PBE+D3(BJ) gives SbAlP2 (space group P-4m2) a density of states within about 0.2 eV of the Fermi level of 0.374 states/eV per atom and a mean Fermi velocity of 5.247 10⁵ m/s.

rev-vdW-DF2 predicts that Tl (space group Fm-3m) has a density of states within about 0.2 eV of the Fermi level of 0.632 states/eV per atom and a mean Fermi velocity of 10.43 10⁵ m/s.

DFT-LDA predicts that tetragonal Al3CoIrPt (space group P4mm, No. 99) (uniaxial [100] strain of +1.6%) has a density of states within about 0.2 eV of the Fermi level of 0.427 states/eV per atom.

rev-vdW-DF2 predicts that NbMoSe2S2 (space group P3m1) (-1.5% uniaxial strain along [1-100], other dimensions held) has a density of states within about 0.2 eV of the Fermi level of 0.471 states/eV per atom.

DFT (PBE) predicts that TaIrCo2 (space group P4/mmm) has a density of states within about 0.2 eV of the Fermi level of 0.816 states/eV per atom and a mean Fermi velocity of 3.020 10⁵ m/s.

revTPSS predicts that hexagonal titanium carbide (space group P63/mmc, No. 194) has a density of states within about 0.2 eV of the Fermi level of 0.120 states/eV per atom.

r2SCAN meta-GGA gives tetragonal Al2Mo (space group I4/mmm, No. 139) a density of states within about 0.2 eV of the Fermi level of 0.867 states/eV per atom and a mean Fermi velocity of 3.215 10⁵ m/s.

DFT (PBEsol) gives Ti (space group Im-3m) a density of states within about 0.2 eV of the Fermi level of 2.152 states/eV per atom and a mean Fermi velocity of 3.091 10⁵ m/s.

GFN1-xTB (tight binding) predicts that monoclinic TiO (space group C2/m) (-2% biaxial strain in the (001) plane) (remark: doubtful: it relaxed to a cell whose proportions differ from the given one's by over 8%) has a density of states within about 0.2 eV of the Fermi level of 1.290 states/eV per atom, an energy relative to the unstrained cell of 5.405 meV/atom and a mean in-plane stress, positive in tension of -4.207 GPa.

r2SCAN meta-GGA predicts that cubic N4Ti3Zr (space group Pm-3m, No. 221) (uniaxially strained by +2% along [001], zero transverse strain) has a density of states within about 0.2 eV of the Fermi level of 0.419 states/eV per atom.

DFT (PBE) gives Hf2NCl (space group P-6m2) a density of states within about 0.2 eV of the Fermi level of 0.313 states/eV per atom and a mean Fermi velocity of 4.279 10⁵ m/s.

DFT (PBE) predicts that tetragonal Cr2Li3Zn3 (space group P4mm, No. 99) has a density of states within about 0.2 eV of the Fermi level of 0.513 states/eV per atom, a spin polarisation near the Fermi level of -13.73 % and a largest spin moment on one atom of 3.670 μB.

PBEsol+D3(BJ) gives tetragonal GaInN2 (space group P4/mmm, No. 123) (pressure: 10 GPa) (remark: doubtful) a density of states within about 0.2 eV of the Fermi level of 0.080 states/eV per atom.

r2SCAN+rVV10 predicts that hcp copper ((0001) plane strained biaxially by +1.6%) has a density of states within about 0.2 eV of the Fermi level of 0.304 states/eV per atom, a mean Fermi velocity of 10.48 10⁵ m/s, an energy relative to the unstrained cell of 5.075 meV/atom and a mean in-plane stress, positive in tension of 4.862 GPa.

DFT (PBE) predicts that trigonal MoNNb (space group P3m1, No. 156) (cell parameters taken from TaNbN) has a density of states within about 0.2 eV of the Fermi level of 0.705 states/eV per atom and a mean Fermi velocity of 5.081 10⁵ m/s.

rev-vdW-DF2 predicts that orthorhombic In2Ru (space group Fddd, No. 70) has a density of states within about 0.2 eV of the Fermi level of 0.134 states/eV per atom.